DFT results

Within HSE06 ΔSCF on r2SCAN geometries, an O atom (neighbours Ga at 1.89 Å (which has 4 O), Zn at 1.91 Å (5 O), In at 2.11 Å (5 O), In at 2.29 Å (5 O)) in amorphous In-Ga-Zn oxide (In:Ga:Zn = 3:1:1) (defect-free, quenched sample 4) (remark: not checked against measurements; a learned potential made the glass) is found to have a ΔEB(O 1s) with respect to the pristine-film O average of 0.56 eV.